Computed values

Within rev-vdW-DF2, the reaction Al(C2H5)2(EtCp)* → Al(C2H5)(EtCp)* + C2H5* on Al/Co-terminated CoAl(110) is found to have a d(Al–C) at the transition state for the bond being cleaved of 2.51 Å, an absolute value of the transition-state imaginary frequency, frozen slab of 87 1/cm, a total net Bader charge of the adsorbed species in the TS geometry of -0.67 e and a ZPE difference between transition state and initial state of -0.03 eV.
Within rev-vdW-DF2, the dissociation of Al(CH3CH(CH2)CH3)F2* into AlF2* and CH3CH(CH2)CH3* on Al-terminated γ-TiAl(110) is found to have a d(Al–C) at the transition state for the bond being cleaved of 2.77 Å, an absolute value of the transition-state imaginary frequency, frozen slab of 29 1/cm, a total net Bader charge of the adsorbed species in the TS geometry of -1.43 e and a ZPE difference between transition state and initial state of -0.02 eV.
Within rev-vdW-DF2, the reaction Al(CH3CH(CH2)CH3)(MeCp)* → Al(MeCp)* + CH3CH(CH2)CH3* on Al/Sc-terminated Al3Sc(111) is found to have a d(Al–C) at the transition state for the bond being cleaved of 2.78 Å, an absolute value of the transition-state imaginary frequency, frozen slab of 104 1/cm, a total net Bader charge of the adsorbed species in the TS geometry of -0.77 e and a ZPE difference between transition state and initial state of 0.00 eV.
Within rev-vdW-DF2, the reaction Al(CH3CH(CH2)CH3)(EtCp)* → Al(CH3CH(CH2)CH3)* + (EtCp)* on Al/Ni-terminated NiAl(110) is found to have a d(Al–C) at the transition state for the bond being cleaved of 3.08 Å, an absolute value of the transition-state imaginary frequency, frozen slab of 55 1/cm, a total net Bader charge of the adsorbed species in the TS geometry of 0.02 e and a ZPE difference between transition state and initial state of -0.03 eV.